Relaxed structures from a DFT study of these cases:
- a layer of atomic N on the stepped Ir(211) surface; 5.5 N atoms/nm²
- subsurface interstitial N under the stepped Ir(211) surface
- inward diffusion of N at the stepped Ir(211) surface
- outward diffusion of N at the stepped Ir(211) surface
- the transition state for diffusion of N into the stepped Ir(211) surface

They can include metastable forms, forms that only their symmetry keeps from distorting, and reference structures, such as a clean host or a free molecule. Many lattices were held, and may come from another functional. Learned potentials proposed many of the starting structures, and made any amorphous part.

A slab (56 Ir and 4 N atoms), relaxed in rev-vdW-DF2 with the first 16 atoms held:
60
Lattice="8.6346 0 0 -1.7269 8.4602 0 0 0 23.7" pbc="T T F"
Ir 4.317 1.762 5.5
Ir 6.044 3.878 5.5
Ir -0.864 5.993 5.5
Ir 0.864 8.108 5.5
Ir 6.908 1.41 6.288
Ir 0 3.525 6.288
Ir 1.727 5.64 6.288
Ir 3.454 7.755 6.288
Ir 0.864 1.058 7.076
Ir 2.59 3.173 7.076
Ir 4.317 5.288 7.076
Ir 6.044 7.403 7.076
Ir 3.454 0.705 7.865
Ir 5.181 2.82 7.865
Ir 6.908 4.935 7.865
Ir 0 7.05 7.865
Ir 6.062 0.34 8.633
Ir 7.787 2.454 8.636
Ir 0.867 4.553 8.588
Ir 2.625 6.701 8.595
Ir 1.737 2.109 9.442
Ir 3.496 4.195 9.422
Ir 5.187 6.336 9.445
Ir -1.716 8.452 9.436
Ir 4.322 1.752 10.23
Ir 6.046 3.885 10.223
Ir -0.867 5.994 10.221
Ir 0.862 8.114 10.211
Ir 1.793 5.593 10.776
Ir 6.912 1.417 10.982
Ir -0.008 3.534 10.979
Ir 3.448 7.755 10.995
Ir 0.846 1.099 11.79
Ir 2.592 3.164 11.8
Ir 4.312 5.296 11.829
Ir 6.016 7.407 11.78
Ir 3.466 0.694 12.594
Ir 5.173 2.814 12.592
Ir 6.916 4.939 12.6
N 1.362 5.978 12.607
Ir -0.151 7.182 12.571
Ir 6.096 0.349 13.323
Ir 7.75 2.426 13.393
Ir 0.851 4.366 13.495
Ir 2.785 6.798 13.6
Ir 1.784 2.057 14.241
Ir 3.476 4.188 14.223
Ir 5.256 6.333 14.235
Ir 6.91 8.437 14.239
Ir 6.038 3.882 14.884
Ir 0.831 8.118 14.919
Ir 4.28 1.765 14.963
Ir -0.869 6.014 14.979
Ir 6.953 1.434 15.692
Ir -0.029 3.412 15.731
Ir 1.843 5.564 15.901
Ir 3.554 7.661 15.947
N 5.261 1.067 16.539
N 0.027 5.174 16.545
N 3.081 6.279 17.099

A slab (56 Ir and 4 N atoms), relaxed in rev-vdW-DF2 with the first 16 atoms held:
60
Lattice="8.6346 0 0 -1.7269 8.4602 0 0 0 23.7" pbc="T T F"
Ir 4.317 1.762 5.5
Ir 6.044 3.878 5.5
Ir -0.864 5.993 5.5
Ir 0.864 8.108 5.5
Ir 6.908 1.41 6.288
Ir 0 3.525 6.288
Ir 1.727 5.64 6.288
Ir 3.454 7.755 6.288
Ir 0.864 1.058 7.076
Ir 2.59 3.173 7.076
Ir 4.317 5.288 7.076
Ir 6.044 7.403 7.076
Ir 3.454 0.705 7.865
Ir 5.181 2.82 7.865
Ir 6.908 4.935 7.865
Ir 0 7.05 7.865
Ir 6.061 0.332 8.625
Ir 7.79 2.45 8.63
Ir 0.882 4.567 8.619
Ir 2.61 6.686 8.624
Ir 1.741 2.1 9.423
Ir 3.469 4.219 9.418
Ir 5.195 6.335 9.424
Ir -1.715 8.45 9.437
Ir 4.32 1.76 10.22
Ir 6.04 3.883 10.212
Ir -0.857 5.984 10.213
Ir 0.873 8.105 10.202
Ir 1.712 5.654 10.934
Ir 6.929 1.403 10.964
Ir -0.012 3.505 10.954
Ir 3.469 7.763 10.973
Ir 0.884 1.058 11.788
Ir 2.606 3.157 11.791
Ir 4.323 5.269 11.806
Ir 6.05 7.382 11.777
Ir -0.002 7.051 12.547
Ir 3.477 0.691 12.574
Ir 5.23 2.775 12.551
Ir 6.924 4.932 12.577
Ir 6.087 0.308 13.313
Ir 7.803 2.45 13.348
Ir 0.878 4.564 13.295
N 2.954 4.649 13.287
Ir 2.622 6.714 13.379
Ir 5.22 6.34 14.221
Ir -1.698 8.424 14.204
Ir 1.772 2.065 14.255
Ir 0.825 8.106 14.841
Ir 6.042 3.864 14.854
Ir -0.91 6.017 14.926
Ir 4.32 1.699 14.959
Ir 3.503 4.109 15.015
Ir 7.02 1.419 15.642
Ir -0.021 3.471 15.638
Ir 3.561 7.645 15.824
Ir 1.675 5.702 15.994
N 5.357 1.021 16.512
N -0.131 5.175 16.545
N 2.955 6.462 17.113
